Simulation summary

When ZrNi8 in I4/mmm is calculated with r2SCAN, the slope of ln(magnetic moment) vs. ln(volume) is 1.79 and the bulk modulus is 197 GPa.
When Ru4 Ti3 V1 in Pmmm is calculated with r2SCAN, the slope of ln(magnetic moment) vs. ln(volume) is 3.51 and the bulk modulus is 233 GPa.